DFT results

Q: What does LAK on r2SCAN geometries give for an H atom (neighbours Ga at 1.59 Å (which has 3 O); nearest O at 2.53 and 2.59 Å) at an O vacancy holding two H (charge +2; as one H on metal and a hydroxyl; the missing O was bonded to 1 In and 2 Ga; nearest metals Ga at 1.8 Å, In at 2.2 Å, Ga at 2.5 Å, Ga at 3.4 Å and Ga at 3.8 Å) in a-In–Ga–Zn–O with cation ratio In:Ga:Zn = 2:3:1 (remark: such values missed their lab check, which had only other elements; a learned potential made the glass)?
A: The nuclear quadrupole coupling constant C_Q of ²H is 0.068 MHz and the quadrupole asymmetry parameter η is 0.18.

Task: estimate the LAK on r2SCAN geometries result for an H atom (of a hydroxyl; nearest O at 1.010 and 1.49 Å; its O has Zn at 2.00 Å (which has 4 O), In at 2.16 Å (6 O), In at 2.29 Å (5 O)) at interstitial H (charge -1; as a hydroxyl; nearest metals Zn at 2.5 Å, Zn at 2.6 Å, Zn at 2.6 Å, Ga at 2.7 Å and In at 2.7 Å) in a-In–Ga–Zn–O with cation ratio In:Ga:Zn = 2:1:3 (remark: such values missed their lab check, which had only other elements; a learned potential made the glass; it may ionize in a larger cell; metals trap two of the electrons, and in HSE06 such forms are almost never as stable as charge +1).
Answer: nuclear quadrupole coupling constant C_Q of ²H 0.166 MHz and quadrupole asymmetry parameter η 0.01

Task: estimate the HSE06 on r2SCAN geometries result for an H atom (neighbours Zn at 1.77 Å (which has 4 O), In at 1.85 Å (4 O); nearest O at 2.45 and 2.54 Å) at an O vacancy holding one H (charge -1; as H on metal; the missing O was bonded to 2 In, 1 Ga and 1 Zn; nearest metals In at 1.8 Å, Zn at 1.9 Å, Ga at 2.3 Å, In at 2.6 Å and Zn at 3.0 Å) in amorphous InGaZnO4 (remark: such values missed their lab check, which had only other elements; a learned potential made the glass; it may ionize in a larger cell; metals trap two of the electrons, and in HSE06 such forms are almost never as stable as charge +1).
Answer: nuclear quadrupole coupling constant C_Q of ²H 0.040 MHz and quadrupole asymmetry parameter η 0.85

Q: What does HSE06 on r2SCAN geometries give for an H atom (neighbours Ga at 1.60 Å (which has 3 O); nearest O at 2.49 and 2.57 Å) at an O vacancy holding one H (charge +1; as H on metal; the missing O was bonded to 2 Ga and 2 Zn; nearest metals Ga at 1.7 Å, Ga at 2.2 Å, Zn at 2.5 Å, Zn at 2.5 Å and Zn at 2.9 Å) in amorphous Ga-Zn mixed oxide with a molar Ga-to-Zn ratio of 2:1 (remark: such values missed their lab check, which had only other elements; a learned potential made the glass)?
A: The nuclear quadrupole coupling constant C_Q of ²H is 0.064 MHz and the quadrupole asymmetry parameter η is 0.13.